{"formula": "Ba2ZrTiO6", "sg": "Cmcm", "case": "2 + 2 superlattice", "xc": "rigid-ion Morse (force field)", "volume per atom [Å3/atom]": 13.7}
{"formula": "ScInTe2", "sg": "P-6m2", "case": "4 + 4 superlattice", "xc": "LDA", "average DOS within approximately ±0.4 eV of the Fermi level [states/eV per atom]": 0.435}
{"formula": "HfRh2P2 (hafnium rhodium phosphide)", "sg": "P-3m1", "xc": "MVS", "average DOS within approximately ±0.4 eV of the Fermi level [states/eV per atom]": 0.479}
{"formula": "CuCNSe", "sg": "R3m", "xc": "PBEsol", "directionally averaged hole effective mass (harmonic mean) [m_0]": 0.466, "G_Hill [GPa]": 15.25, "E_VRH [GPa]": 41.37, "elastic stiffness constant C11 [GPa]": 53.99, "elastic stiffness constant C12 [GPa]": 30.87, "elastic stiffness constant C13 [GPa]": 31.85}
{"formula": "W-Fe compound WFe3", "sg": "Cmcm", "xc": "PET-OMat-S (machine-learned potential)", "elastic-constant Debye temperature TD [K]": 349.8}
{"formula": "Au2Zn3Cu3", "sg": "Pmmn", "case": "2 + 2 superlattice", "xc": "BEEF-vdW", "ΔHf [eV atom⁻¹]": -0.10}
{"formula": "Fe2PtPdSi2 (iron platinum palladium silicide)", "sg": "P4mm", "xc": "PBEsol", "average DOS within approximately ±0.4 eV of the Fermi level [states/eV per atom]": 0.675, "spin polarization P close to the Fermi level [%]": -65.10, "maximum atom-resolved spin moment [μB]": 1.779, "MCA energy (positive for easy-axis anisotropy) [meV atom⁻¹]": 0.247, "magnetocrystalline anisotropy energy density (positive for an easy axis) [MJ/m³]": 3.109, "orbital part of the moment on the most strongly magnetic element [μB]": 0.045}
{"formula": "SrCdBiH", "sg": "P4/nmm", "xc": "PBEsol", "directionally averaged hole effective mass (harmonic mean) [m_0]": 0.157, "median of the energy distribution of optical transitions [eV]": 2.670}